Computed values

PBEsol+D3 gives magnesium oxide (P4/nmm, #129) a calculated band gap of 1.60 eV. Measurements on MgO (Fm-3m) find a band gap of 7.7 eV (direct, optical).
PBE gives ordered Zn0.75Cd0.25S0.5Te0.5 (P4/mmm, #123) a crystallographic density Dx of 5.925 g/cm³, an average nearest-neighbor distance of 2.683 Å, a length of lattice vector a of 4.014 Å, a lattice parameter c of 10.92 Å and a ⟨dNN⟩ (Zn site, 6-fold coordination) of 2.788 Å.
AM05 gives α-zirconium (remark: doubtful: it includes the strain energy of another functional's geometry) a ΔE vs. BCC of -63.26 meV/atom.
PW91 predicts that β-silicon nitride has a total energy with respect to the P31c structure of -0.57 meV/atom.